Calculated properties

Calculations on Y2Pt4ZnSn3 [P-4m2] with r²SCAN yield an ω_p of 4.35 eV, a Fermi velocity v_F (rms) of 5.72 ×10⁵ m/s, a ρ_0 × λ of 15.2 ×10⁻¹⁶ Ω m², a smallest principal plasma frequency of 2.99 eV, a Drude plasma energy (maximum over directions) of 4.89 eV and an electrical resistivity times electron mean free path (ρ·λ) for transport along the best axis of 11.9 ×10⁻¹⁶ Ω m².
Calculations on CaMg2Au4Al [R-3m] with r²SCAN yield an ω_p of 6.02 eV, a Fermi velocity v_F (rms) of 9.17 ×10⁵ m/s, a ρ_0 × λ of 12.9 ×10⁻¹⁶ Ω m², a smallest principal plasma frequency of 5.62 eV, a Drude plasma energy (maximum over directions) of 6.21 eV and an electrical resistivity times electron mean free path (ρ·λ) for transport along the best axis of 12.4 ×10⁻¹⁶ Ω m².